Simulation summary

SrLaO4 (Cm); HSE06 (remark: without LO-TO splitting); ω_max(Γ): 1201 cm⁻¹
alpha-iron disilicide, +1% axial strain in the [001] direction; PET-OMat-S (machine-learned potential) (remark: without LO-TO splitting); ω_max(Γ): 517 cm⁻¹
Ti6O (No. 162), +2% axial strain in the [11-20] direction; PBEsol (remark: without LO-TO splitting); ω_max(Γ): 517 cm⁻¹
Sr2BN2Br (No. 166); r2SCAN (remark: without LO-TO splitting); ω_max(Γ): 1752 cm⁻¹